1. single-silanol-terminated (101) surface of α-cristobalite SiO2 with a hydroxyl density of 4.9 nm⁻², etch step (*NH)(*O)2SiF + HF(g) → (*NH)(*O)SiF2 + *OH (HF breaking the Si-O back bond; NH in place of one of the site's O neighbours), A_cell = 1.63 nm²: rev-vdW-DF2//r2SCAN+rVV10 (remark: not checked against measurements) energy change on adsorption of the intact reactant (negative if bound) -0.63 eV, reaction energy from separated reactants to product 0.44 eV, net energy change from non-interacting reactants to product at the preferred site among those tested -0.33 eV